Compound & Symmetry & System & Functional & Remark & Result \\
\hline
Sn$_{2}$AlMgSr & I-4m2, No. 119 & neutral N interstitial, calculated in a cell of 45 atoms & DFT-HSE06 & - & electronic DOS in a window of about ±0.4 eV centered on the Fermi energy 0.293 states/eV per atom \\
ZnMg$_{5}$ (10-10) & R32, No. 155 & film thickness 4.6 Å & HISS & - & electronic DOS in a window of about ±0.2 eV centered on the Fermi energy 0.475 states/eV per atom \\
Ca4Cd3AuZn8 & Cm & - & MACE-MPA-0 (machine-learned potential) & - & compression modulus 45 GPa \\
Al$_{3}$Ga$_{4}$InP$_{8}$ & P-42m, No. 111 & S substitutional on P (next to 1 Al, 2 Ga and 1 In), 1 in every 16 substituted & DFT-HSE06 & doubtful: it includes the strain energy of another functional's geometry & substitution energy 0.69 eV \\
NiBaGe (100) & Pnma, No. 62 & film thickness 11.7 Å & DFT (LDA) & doubtful: it includes the strain energy of another functional's geometry & surface energy per unit area 0.76 J/m^2 \\
WSc$_{2}$Ba$_{3}$O$_{9}$ & P-3m1, No. 164 & neutral Ba-site vacancy (site 1 of 2), calculated in a cell of 30 atoms & DSH & doubtful: the moment doesn't fit the electron count, so bands are partly filled on this k-mesh & calculated largest gap near E$_{F}$ 1.734 eV; calculated gap between the highest occupied and lowest unoccupied levels 0.000 eV; net μ$_{spin}$ per cell 1.5 μ_B; largest local magnetic moment (spin contribution) 0.595 μ_B \\
SnPb$_{4}$S$_{3}$Se$_{2}$ & Cm, No. 8 & - & DFT-PBEsol & - & min. optical phonon freq. at Γ (imag. as negative) 41.01 cm⁻¹ \\
SnIrHf & - & (110)-oriented film, approx. thickness 9 Å, Co instead of the outermost Ir & BEEF-vdW & - & E$_{vac}$ − E$_{F}$ 4.01 eV \\
InCu$_{10}$La & Pmmm, No. 47 & Pd substitutional on Cu (site 3 of 5), 1 in every 20 substituted & DFT-r2SCAN & - & a 4.142 Å; lattice parameter b 4.966 Å; c-axis lattice parameter 8.645 Å; average bond length at the dopant site (12 nearest neighbors) 2.696 Å; relative variation of the volume per atom 1.190 % \\
NiZrSi$_{2}$ (001) & Cmcm, No. 63 & film thickness 7.6 Å & DFT (LDA) & - & electronic DOS in a window of about ±0.2 eV centered on the Fermi energy 0.517 states/eV per atom \\
Pt$_{2}$ZrS$_{2}$Te$_{4}$ & P3m1, No. 156 & Se substitutional on S (site 2 of 2), 1 in every 8 substituted & OFR2 & - & electronic DOS in a window of about ±0.4 eV centered on the Fermi energy 0.393 states/eV per atom \\
β-NaBH$_{4}$ & P4$_{2}$/nmc, No. 137 & Zn substitutional on B, 1 in every 8 substituted & AM05 & doubtful: it includes the strain energy of another functional's geometry & substitution energy 4.33 eV \\
In5As2P2Sb & P1 & - & GFN1-xTB (tight binding) & - & compression modulus 56 GPa \\
Nb2SnO6 & C2/m & - & DFT-r2SCAN & - & formation energy per atom -2.56 eV atom⁻¹ \\
Ga$_{8}$Cu$_{3}$Pd$_{2}$ (010) & Cmmm, No. 65 & film thickness 18.4 Å & DFT-PBEsol & doubtful & electronic DOS in a window of about ±0.2 eV centered on the Fermi energy 0.292 states/eV per atom \\
La3As2S & Immm & - & GAM & - & formation energy per atom -1.34 eV atom⁻¹ \\
Al$_{2}$GaN$_{2}$P & P3m1, No. 156 & - & MACE-MPA-0 (machine-learned potential) & - & compression modulus 128 GPa \\
HfTiSnS6 & Cm & - & rev-vdW-DF2 & - & m$_{e}$* 0.67 m_e \\
sinoite (Si$_{2}$N$_{2}$O) & - & Sb substitutional on O, 25% Sb doping & DFT-PBEsol & - & net μ$_{spin}$ per cell 1 μ_B; largest local magnetic moment (spin contribution) 0.312 μ_B \\
TiMg$_{7}$H$_{16}$ & Fm-3m, No. 225 & neutral Mg self-interstitial, supercell size: 24 atoms, reference: pure elements & DFT (LDA) & doubtful: it includes the strain energy of another functional's geometry & energy of formation 3.42 eV \\
CaCu3Sn4O12 & Im-3 & neutral Cu vacancy, 40-atom cell, from the pure elements & DFT-HSE06 & doubtful: it includes the strain energy of another functional's geometry & energy of formation 4.96 eV \\
Mo$_{2}$Ti$_{3}$ & - & (0001)-oriented film, ~9 Å slab cut parallel to {111} of the cubic parent structure, with Nb occupying the outermost Ti sites & DFT-HSE06 & - & electronic DOS in a window of about ±0.2 eV centered on the Fermi energy 0.964 states/eV per atom \\
Pd9AgSn2 & P4/mmm & Co substituting for Pd (site 2 of 4), 1 in 18 & HISS & - & electronic DOS in a window of about ±0.4 eV centered on the Fermi energy 0.358 states/eV per atom; electron spin polarization in an energy window around E$_{F}$ -0.17 %; net μ$_{spin}$ per cell 2.031 μ_B; largest local magnetic moment (spin contribution) 1.986 μ_B \\
Y$_{2}$CI$_{2}$ & P-3m1, No. 164 & two-dimensional crystal, 1-layer slab & rVV10 & - & energy of cleavage 0.34 J/m^2 \\